| Formula | Case | Functional | Remark | Result |
|---|---|---|---|---|
| S-alloyed anatase TiO2 with 1 S on the O sublattice per 16 formula units | stress-free, space group Pm, the ideal anatase cell's axes a ≤ b | LDA | the same calculation in r2SCAN+rVV10 missed its lab check; functionals give different space groups; the cell is polar, so this may be a frozen ferroelectric's response | frequency of the soft mode polarized along a 247 cm^-1; soft-mode frequency (E ∥ b) 54 cm^-1; soft-mode frequency (E ∥ c) 343 cm^-1; soft-mode dielectric strength normalised to the sum over all polar phonons (E ∥ a) 0.14; soft-mode fraction of the ionic dielectric constant along b 0.23; fraction of the c-axis ionic permittivity due to the soft mode 0.66 |
| splitting of the silicon model compound Si(OH)3-SiH2SiH3 at the Si-Si bond by HF in water | 3 added explicit waters, c(etchant) = 1 mol/L, along the associative path | LC-ωPBE-D3(BJ)/SMD//B3LYP-D4 | this method missed its lab check; the change with temperature is unreliable | log10 of the reaction rate per bond in 1/s from the Eyring equation at 80 °C with 1 M etchant -1.2 |
| pristine C54 TiSi2(001) | C atom (bonded to 3 H and C, and to Ti of the surface) of intact adsorbed SiH3(NiPr2), areal coverage of 0.64 per square nanometer | r²SCAN ΔSCF on r²SCAN+rVV10 geometries | not checked against measurements; the thin slab distorts; the surface is metastable, as it has a lower form; a bond of the surface opens | E_B(C 1s) + Φ(adsorbate-free surface) − E_B(C 1s, C bonded to 3 H and C in SiH3(NiPr2) gas) -1.47 eV; carbon 1s binding energy shift excluding final-state relaxation (measured from C with 3 H and one C as bonded neighbours in SiH3(NiPr2) vapour, aligned to the vacuum level by adding the adsorbate-free work function) 0.95 eV; final-state part of ΔBE(C 1s) vs. C bonded to 3 H and C in SiH3(NiPr2)(g) (work function Φ of the adsorbate-free surface added) -2.42 eV |
| CH3OH* dissociation into CH2OH* + H* on the Mo(321) surface at an acac coverage of 1.8 nm⁻² | 1.67 nm² cell, acac: acetylacetonate | rev-vdW-DF2 | this method missed its lab check on clean surfaces' barriers; the layer has a lower arrangement that the search missed; any barrier to entering the layer is left out | transition-state energy referenced to the vapour-phase reactant -0.35 eV |